Calculated properties

amorphous oxide with a metal composition of In:Ga:Zn = 5:1:6, O atom (neighbours In at 2.09 Å (which has 5 O), Zn at 2.09 Å (5 O), In at 2.15 Å (6 O), In at 2.20 Å (6 O)), defect-free, melt-quenched sample 7, broadened by 1 eV, energy scale aligned to the experimental peak of ZnO by r2SCAN with a full core hole (remark: such values missed their lab check; a learned potential made the glass) → O K-edge onset energy (σ = 0.25 Mb) 531.25 eV, spectral centroid E_c of the oxygen K-edge absorption in the range 528 to 548 eV 538.53 eV, O K-edge XANES peak energy (peak 1 of 3) 532.4 eV, position of the 2nd of 3 oxygen K-edge absorption peaks 534.9 eV, O K-edge photoabsorption peak location (no. 3 of 3) 537.7 eV
a-InGaZnO₄ (cooling rate 3 K/ps), O atom (of a hydroxyl; neighbours Ga at 2.04 Å (which has 5 O), Zn at 2.16 Å (5 O), In at 2.18 Å (6 O); H at 1.001 Å; 1.0 Å from the defect) at interstitial H (charge +1; as a hydroxyl; nearest metals Zn at 2.3 Å, Ga at 2.4 Å, Zn at 2.4 Å, In at 2.6 Å and Zn at 2.7 Å), broadened by 1 eV, energy scale aligned to the experimental peak of ZnO by r2SCAN with a full core hole (remark: such values missed their lab check; a learned potential made the glass) → O K-edge onset energy (σ = 0.25 Mb) 533.86 eV, spectral centroid E_c of the oxygen K-edge absorption in the range 528 to 548 eV 539.60 eV, E_peak of the O K-edge absorption (single peak) 538.7 eV
amorphous oxide with a metal composition of In:Ga:Zn = 1:4:1, O atom (of a hydroxyl; neighbours Ga at 1.91 Å (which has 5 O), In at 2.22 Å (5 O), Ga at 2.30 Å (5 O); H at 1.022 Å; 1.02 Å from the defect) at interstitial H (charge +1; as a hydroxyl; nearest metals Ga at 2.3 Å, In at 2.5 Å, In at 2.5 Å, Ga at 2.6 Å and Ga at 2.8 Å), broadened by 1 eV, energy scale aligned to the experimental peak of ZnO by r2SCAN with a full core hole (remark: such values missed their lab check; a learned potential made the glass) → O K-edge onset energy (σ = 0.25 Mb) 533.74 eV, spectral centroid E_c of the oxygen K-edge absorption in the range 528 to 548 eV 539.49 eV, O K-edge XANES peak energy (peak 1 of 3) 535.2 eV, position of the 2nd of 3 oxygen K-edge absorption peaks 539.7 eV, O K-edge photoabsorption peak location (no. 3 of 3) 545.2 eV
amorphous oxide with a metal composition of In:Ga:Zn = 2:1:1, O atom (neighbours In at 2.04 Å (which has 6 O), Zn at 2.09 Å (5 O), In at 2.23 Å (6 O), In at 2.26 Å (7 O)), defect-free, melt-quenched sample 8, broadened by 1 eV, energy scale aligned to the experimental peak of ZnO by r2SCAN with half a core hole (remark: such values missed their lab check; a learned potential made the glass) → O K-edge onset energy (σ = 0.25 Mb) 531.31 eV, spectral centroid E_c of the oxygen K-edge absorption in the range 528 to 548 eV 538.69 eV, O K-edge XANES peak energy (peak 1 of 5) 532.9 eV, position of the 2nd of 5 oxygen K-edge absorption peaks 537.1 eV, O K-edge photoabsorption peak location (no. 3 of 5) 539.0 eV, O K-edge NEXAFS peak position (4th of 5) 541.0 eV